With DSH, we obtain for monoclinic ordered Mg0.5Hg0.5S (#8) a calculated E_g of 2.50 eV.

With r2SCAN+SOC, we obtain for HfPdAs (P-62m) a calculated E_g of 0.00 eV.

With BEEF-vdW, we obtain for the cubic MgRuCoSi (110) surface (#216) (6.2 Å thin film) a calculated E_g of 0.00 eV.

With HSE06 hybrid DFT, we obtain for the MAX-phase Ti2GaC (10-10) surface (13.2 Å thin film) a calculated E_g of 0.00 eV.

Calculations on the (11-20) surface of La2Ni2GeSi (P-6m2) (8.1 Å film) with GGA-PBEsol yield a calculated E_g of 0.00 eV.

With rVV10, we obtain for orthorhombic AuAgCu2 (#47) a calculated E_g of 0.00 eV.

With HSE06 hybrid DFT, we obtain for the (10-10) surface of CoIn6Bi2 (P-62m) (20.7 Å film) a calculated E_g of 0.00 eV.

Calculations on tetragonal BaCuS2 (#123) with HSE06 hybrid DFT yield a calculated E_g of 0.00 eV.

Calculations on the rhombohedral InNiO3 (11-20) surface (#161) (7.8 Å thin film) with r2SCAN+rVV10 yield a calculated E_g of 0.21 eV.

With HSE06 hybrid DFT, we obtain for orthorhombic LaRhSi2 (#63) a calculated E_g of 0.00 eV. In the lab, it shows a band gap of 0 eV (oC16 (CeNiSi2 type), a metal, no gap).

Calculations on the rhombohedral SrMgPd2 (11-20) surface (#166) (13.5 Å thin film) with r2SCAN meta-GGA yield a calculated E_g of 0.00 eV.

With HSE06 hybrid DFT, we obtain for the monoclinic Cu2SiSe3 (010) surface (#9) (11.6 Å thin film) a calculated E_g of 1.14 eV.